Calculated properties

Within r2SCAN ΔSCF on r2SCAN+rVV10 geometries, an O atom (in C2H3O2; bonded to C, and to Zn of the surface; one of 2 alike) of the adsorbed product of the step OH* + AcOH → OAc* + H2O on hydroxylated wurtzite ZnO(0001), with 5.6 bridging OH per nm² (coverage 0.92 per nm²) (remark: the slab has an unscreened polarization field; the slab's own field lowers the top's lines by roughly 0.2 eV against the substrate's; the product may have lower forms) is found to have an O 1s core-level binding energy (CLBE, from the surface's pre-adsorption vacuum level, aligned to one measured peak) of 535.08 eV, an O 1s BE shift from the substrate signal of 1.80 eV and an initial-state component of the O 1s binding energy shift with respect to the substrate line of 0.55 eV.
The band of the C-H stretch of CH2 bonded to C and N (mixed with the C-H stretch of CH3 bonded to N; the lower in wavenumber of 2 such; 4 modes per cell) at the reacting site after the step N-H* + Hf(NEtMe)4 → N-Hf(NEtMe)3* + HNEtMe on β-Si3N4(0001) (NH2: 6.0 nm⁻², NH: 6.0 nm⁻²) (1.5 nm² supercell) was studied in rev-vdW-DF2 (remark: the product may have lower forms), where its average length of the stretching bonds equals 1.117 angstrom.
an intermediate of the gas-phase ligand exchange NbF5 + Ga(CH3)3 → Nb(CH3)F4 + Ga(CH3)2F (singlet, with both the old and the new bonds) was studied in PW6B95-D3(BJ)//ωB97X-D3(BJ) (remark: not checked against measurements), where its enthalpy relative to the separated reactants at 298 K equals -49.0 kJ mol⁻¹.
Within rev-vdW-DF2, an ordered monolayer of the amine C4H11N (R-NH2 → RNH2*, R = butyl) on adsorbate-free rutile-type GeO2(110) (4.2 × 10¹⁴ molecules/cm², 3 per cell) (remark: this kind of calculation missed its lab check; sensitive to the slab's thickness; not every molecule is bonded to the surface) is found to have a film thickness from the topmost atom of the uncoated substrate to the topmost atom of the monolayer, ignoring hydrogen of 4.8 angstrom.
Within HSE06 on r2SCAN geometries, an additional cobalt atom in the amorphous HfAl2O5 matrix (q = 0, cell-to-cell mean) (remark: not checked against measurements; a learned potential made the glass; charge or spin leaves the guest in some cells; an electronic state is unsure) is found to have a diffusion barrier for 10 Å of travel starting at the global-minimum site of 2.35 eV.
Cr on Al's site in Al7BN8 (Cm) (an ordered alloy, on the 4b site with 4 N neighbours at a mean 1.90 Å) was studied in HSE06 hybrid DFT (remark: this method missed its lab check), where its lowest value of q among the stable charge states equals -2 e.
The etch step (*C)3Si• + ClF3(g) → (*C)3SiF + ClF2(g) (the dangling bond taking F from ClF3) on SiC (4H polytype, (0001) surface, each top Si singly H-terminated) (0.98 nm² supercell) was studied in HSE06-D3(BJ)//r2SCAN+rVV10 (remark: on the hexagonally stacked one of this polytype's two terraces), where its theoretical E_g of the thin slab before reaction, surface states included equals 2.21 eV, its highest occupied level of the slab relative to the vacuum level before reaction equals -5.63 eV and its E_LUMO (slab, before reaction, vs. vacuum) equals -3.42 eV.
Substitutional Al next to a native C interstitial in diamond (C) (charge -2, spin 1/2, about Cs symmetry, nucleus: C with 3 C at 1.32 to 1.44 Å and 1 Al at 2.04 Å, part of the defect, 1.32 Å from the atom with the most spin) was studied in r2SCAN on HSE06 geometries, where its site spin magnetisation (Voronoi-cell integration) equals -0.004 electrons.